tetragonal ZnCa2N2 (space group I4/mmm), V_N (q = 0), 25-atom supercell, referenced to the pure elements by PBE (remark: doubtful: it includes the strain energy of another functional's geometry) -> formation energy E_f 1.9 eV
trigonal ordered GaTe0.125Se0.875 (space group P3m1), V_Se (q = 0) (site 5 of 7), 48-atom supercell, referenced to the pure elements by r2SCAN+D3(BJ) (remark: doubtful: it includes the strain energy of another functional's geometry) -> formation energy E_f 3.5 eV
monoclinic ordered Sn0.125Si0.375Ge0.5 (space group Cm), V_Sn (q = 0), 32-atom supercell, referenced to the pure elements by PBEsol (remark: doubtful: it includes the strain energy of another functional's geometry) -> formation energy E_f 2.2 eV
monoclinic ordered W0.75Mo0.25N (space group Cm), V_N (q = 0) (next to 6 W), 24-atom supercell, referenced to the pure elements by PBE -> formation energy E_f -0.2 eV